* TiWIr6 (space group P-6m2): DFT-r2SCAN cell volume per atom 14.4 Å3/atom